First-principles data

Task: estimate the harmonic transition-state theory on RPBE//rev-vdW-DF2 result for the decomposition of surface-bound SiH$_2$I$_2$ to surface-bound SiH$_2$I and iodine adatom on Mo(110) (remark: it probably has a faster way to split; no saddle, as the path falls straight to the products; a reactant or product has no intact minimum; further bonds break past the saddle).
Answer: log10 of the backward rate constant in s⁻¹ (300 °C, per site at unit coverages) -13.5

Task: estimate the harmonic transition-state theory on optB88-vdW//rev-vdW-DF2 result for the surface reaction CH$_3$OH_ads → CH$_3$O_ads + H_ads on Ru(10$\bar{1}$5) with 5.9 × 10¹⁴ cm⁻² of preadsorbed C$_2$H$_5$ (cell cross-section 1.35 nm^2) (remark: the same calculation in rev-vdW-DF2 missed its lab check on clean surfaces' barriers; the layer rearranges into a higher form than its reference, and a lower one may exist; the layer rearranges into a lower form than its reference; the layer has a lower arrangement that the search missed; the search may have missed a lower arrangement of the layer).
Answer: log10 of the backward rate constant in s⁻¹ (300 °C, per site at unit coverages) 5.3

Task: estimate the harmonic transition-state theory on optB88-vdW//rev-vdW-DF2 result for the reaction Ir(C2H4)2(Cp)* + O* → Ir(C2H4)2* + cyclo[CH(O)CHCHCHCH]* on Ir(100) (remark: the same calculation in rev-vdW-DF2 missed its lab check on barriers; a bond is so stretched that an adsorbate may be little more than its pieces; the path may rise further; only an estimate, as no saddle converged).
Answer: log10 of the backward rate constant in s⁻¹ (300 °C, per site at unit coverages) -17.7